Simulation summary

first transition state in the aqueous cleavage of the Si-O bond of SiH2(SiH3)-OH (a cluster model of silicon) by water (helped by H3PO4), 3 further explicit waters, etchant at 1 mol/L, associative path; at this point: Si-O forms and H transfer; ωB97M-V/SMD//B3LYP-D4; Si-O Wiberg bond order (bond to the leaving group) 0.49; intrinsic atomic orbital charge on the central Si 0.80 e; intrinsic atomic orbital charge on the leaving O -0.76 e; Si-O Wiberg bond order (forming bond) 0.27
intermediate in the aqueous cleavage of the Si-O bond of Si(CH2CH2CF3)(OH)2-OSiH3 (a cluster model of a low-k film or a silane's monolayer) by water, 3 further explicit waters, in pure water, associative path; at this point: adduct; ωB97M-V/SMD//B3LYP-D4; Si-O Wiberg bond order (bond to the leaving group) 0.54; intrinsic atomic orbital charge on the central Si 1.77 e; intrinsic atomic orbital charge on the leaving O -1.04 e
first transition state in the aqueous cleavage of the Si-O bond of Si(OSiH3)(OH)2-OH (a cluster model of SiO2) by two HF, 3 further explicit waters, etchant at 1 mol/L, its parts already together, associative path; at this point: Si-F forms and H transfer; ωB97M-V/SMD//B3LYP-D4; Si-O Wiberg bond order (bond to the leaving group) 0.75; intrinsic atomic orbital charge on the central Si 1.91 e; intrinsic atomic orbital charge on the leaving O -0.91 e; Si-F Wiberg bond order (forming bond) 0.23
second intermediate species formed as H3PO4 splits the silicon–oxygen bond of Si(OH)3-OSi(OH)2F (a cluster mimicking SiO2) in aqueous solution, 3 further explicit waters, etchant at 1 mol/L, associative path; at this point: adduct; ωB97M-V/SMD//B3LYP-D4; Si-O Wiberg bond order (bond to the leaving group) 0.64; intrinsic atomic orbital charge on the central Si 1.89 e; intrinsic atomic orbital charge on the leaving O -1.02 e
the second transition state in the aqueous cleavage of the Si-O bond of Si(OH)F2-OSi(OH)3 (a cluster model of SiO2) by HF with H3PO4, 3 further explicit waters, etchant at 1 mol/L, its parts already together, associative path; at this point: H transfer; ωB97M-V/SMD//B3LYP-D4; Si-O Wiberg bond order (bond to the leaving group) 0.40; intrinsic atomic orbital charge on the central Si 2.02 e; intrinsic atomic orbital charge on the leaving O -0.91 e
the second intermediate in the aqueous cleavage of the Si-O bond of SiF3-OSiH3 (a cluster model of SiO2) by OH⁻, 2 further explicit waters, etchant at 1 mol/L, associative path; at this point: adduct; ωB97M-V/SMD//B3LYP-D4; Si-O Wiberg bond order (bond to the leaving group) 0.60; intrinsic atomic orbital charge on the central Si 1.94 e; intrinsic atomic orbital charge on the leaving O -1.04 e
second transition state in the aqueous cleavage of the Si-O bond of SiF3-OAl(OH)2(H2O) (a cluster model of a silicate of Al) by H3PO4, 3 further explicit waters, etchant at 1 mol/L, associative path; at this point: 2 H transfers; ωB97M-V/SMD//B3LYP-D4; Si-O Wiberg bond order (bond to the leaving group) 0.67; intrinsic atomic orbital charge on the central Si 2.01 e; intrinsic atomic orbital charge on the leaving O -0.94 e